DFT results

[HSE06] an O vacancy with added H near the interface of Al2O3 on As-terminated GaAs(001), 1.8 Å into the amorphous Al2O3 from interface 1, the upper As-terminated (001) face of GaAs against Al2O3 (remark: one site in one model; this method missed its lab check): +1/-1 CTL relative to the GaAs VBM = 0.32 eV